Calculated properties

With AMSET without the carriers' screening of phonons (r²SCAN's bands fitted to HSE06's, with spin-orbit coupling), we obtain for trigonal Sn2GeTe3 (space group P31, trigonal) an AMSET-calculated electron mobility μe at 600 K of 189 cm²/Vs, an AMSET thermopower at n = 10¹⁹ cm⁻³ and T = 600 K of -296 μV K⁻¹, an electron drift mobility along the second-best axis at T = 600 K from AMSET of 155 cm²/Vs, an intrinsic electron–polar-phonon scattering rate at 600 K of 35.6 per ps, a relative contribution of polar optical phonons to electron scattering in the pure crystal at 600 K of 80 % and an electrical conductivity at an electron concentration of 10¹⁹ cm⁻³ and 600 K (AMSET) of 281 S/cm.

Calculations on tetragonal RbBaYWO6 (space group P42/mmc, tetragonal) with derived from AMSET without the carriers' screening of phonons (r²SCAN's bands fitted to HSE06's, with spin-orbit coupling), and from the phonons' Boltzmann equation (r²SCAN) yield an n-type zT_max at 900 K with κ_lat extrapolated from 300 K of 0.42.